DFT results

ωB97X-D3(BJ) gives the gas-phase addition MoO2Cl2 + HCHO → Mo(HCOO)(OH)Cl2 a product H-C distance for the bond that was broken of 3.48 Å, a H-C Mayer BO (cleaved bond, product) of 0.00, a length of the new hydrogen–oxygen bond in the reaction product of 0.97 Å, a Mayer bond order between the newly bonded H and O atoms in the product of 0.94, a length of the new carbon–oxygen bond in the reaction product of 1.29 Å and a Mayer bond order between the newly bonded C and O atoms in the product of 1.26. PW6B95-D3(BJ)//ωB97X-D3(BJ) predicts that the reactant complex of the gas-phase ligand exchange MoF6 + Al(CH3)3 → Mo(CH3)F5 + Al(CH3)2F (singlet) (remark: not checked against measurements) has a ΔH(298 K) relative to separated reactants of -22.6 kJ/mol. r2SCAN meta-GGA gives an O atom (bonded to 2 In, 1 Ga and 1 Zn; 3.38 Å from the defect) at an O vacancy holding two H (charge 0; as two H on metals; the missing O was bonded to 2 In and 2 Zn; nearest metals Zn at 1.8 Å, In at 2.2 Å, In at 2.4 Å, Zn at 3.0 Å and Ga at 3.4 Å) in amorphous multicomponent oxide with In, Ga and Zn cations in a mole ratio of 1:1:2 (remark: not checked against measurements; a learned potential made the glass; with the core hole its sign may differ) an O 1s XPS binding energy shift (initial-state approximation) referenced to the mean of all O sites in the defect-free film of 0.94 eV and an initial-state O 1s core-level binding energy shift relative to the same atom in the defect-free structure of 0.10 eV. CCSD(T)//ωB97X-D3(BJ) gives the reaction RuF(NH2)(g) + e⁻ → RuF(g) + NH2⁺(g) + 2e⁻ (remark: not checked against measurements) a thermochemical onset at 0 K of 14.63 eV. PBEsol on r²SCAN+rVV10 geometries predicts that a t-Hf0.5Zr0.5O2 (001) slab in vacuum (P42/nmc, 6 cation layers) (indices defined for lattice constants 3.6, 3.6, 5.2 Å, hafnium and zirconium occupying alternate planes, double-sided adsorption with 3 H2O per side in a 26 Å² cell) (remark: not checked against measurements; the film left that phase as it relaxed, and what it became depends on the search; some molecules are loosely bound and turn easily; sensitive to the arrangement of H) has a vacuum-level difference ΔE_vac between the two sides (absolute value) of 0.00 eV. HISS predicts that holes self-trapped as a peroxide in the +2 charge state in amorphous gallium zinc oxide (Ga:Zn atomic ratio 2:1) (on atoms at most a few Å from an O site at the VB maximum, starting bond distances to Ga/Zn/Zn = 1.85/1.91/1.94 Å, EC − EF = 0, ref. perfect film) (remark: a learned potential made the glass; not checked against measurements, and a related check on crystals missed; one site in one model) has a formation energy in charge state +2 of 6.48 eV. r2SCAN meta-GGA gives a Ga atom (bonded to 4 O; 3.96 Å from the defect) at interstitial H (charge -1; as H on metal; nearest metals In at 1.9 Å, In at 2.1 Å, Ga at 3.1 Å, Zn at 3.3 Å and Zn at 3.5 Å) in reduced-density amorphous InGaZnO4 (ρ = 5.24 g cm⁻³) (remark: not checked against measurements; a learned potential made the glass; usually not the lowest form at this charge; without the cell's charged background, about 0.2 eV higher per unit of positive charge; with the core hole its sign may differ) a Ga 1s XPS binding energy shift (initial-state approximation) referenced to the mean of all Ga sites in the defect-free film of 0.09 eV and an initial-state Ga 1s core-level binding energy shift relative to the same atom in the defect-free structure of 0.08 eV. r2SCAN meta-GGA gives interstitial W in bixbyite In2O3 in Ia-3 a QTAIM charge of the W atom with the defect in the +3 charge state of 2.41 e. HSE06-D3(BJ)//r²SCAN+rVV10 with a CCSD(T) cluster correction predicts that the etch step (*CH2)(*O)2SiF + HF(g) + HF(g) → (*CH2)(*O)SiF2 + *OH + HF(g) (HF breaking the Si-O back bond, with a second HF as the proton's relay; CH2 in place of one of the site's O neighbours) on α-cristobalite SiO2(101) with 4.9 single silanols per nm² (1.63 nm² cell) (remark: r2SCAN+rVV10 missed its lab check on barriers; a higher saddle may lie on the way) has an E(TS) − E(adsorbed reactants) of 2.00 eV, an E(TS) − E(separated reactants) of 0.76 eV and a reverse activation energy relative to the adsorbed products of 1.02 eV. ωB97M-V//r²SCAN+rVV10 predicts that the reaction SiH3* → SiH* + H2(g) (elimination from an adsorbed fragment; the group's H leaves with one of its own H atoms) at the two atoms of one dimer (Si-SiH3 and Si-H) on otherwise H-covered Si(001)-2×1 (2.36 nm² cell) (remark: not checked against measurements) has an E_act of 2.06 eV, a reverse activation energy from the adsorbed products of 0.01 eV and an effective energy barrier including the desorption step (largest climb from any state to any later state) of 2.22 eV. DFT-LDA predicts that BaTiO3 perovskite ((110) film at +2% biaxial strain, space group Cm, pseudocubic axes a ≤ b, single domain at 0 K and fixed strain) (remark: the same calculation in r2SCAN+rVV10 missed its lab check; the cell is polar, so this may be a frozen ferroelectric's response) has a lowest principal static k-value of 29.0, a middle eigenvalue of the static dielectric tensor of 63.7 and a largest principal zero-frequency dielectric constant of 63.8. transition-state theory on r²SCAN+rVV10 (no better than guessing on published processes) gives the initial uptake of (2,4-dimethylpentadienyl)(ethylcyclopentadienyl)ruthenium after the inhibitor ethanol (100 Pa; a full layer wherever it stays) on bare TiN(100) versus amorphous SiO2 with 4.1 OH per nm² (precursor at 10 Pa) (remark: this method missed its lab check on sticking probabilities; first steps on ideal surfaces, not a film's selectivity; one patch of a glass that a learned potential made; the limits are for a further step that takes 1 s or no time; the slab has a lower form; this approach missed its lab check on selectivity; uptake on SiO2 is rough; uptake on TiN(100) is rough) a lower-bound log₁₀ uptake-rate ratio, TiN(100)/SiO2, at 150 °C of -73.7 and an upper estimate of the log10 relative uptake rate, TiN (100) versus SiO2, at 150 °C of -66.0.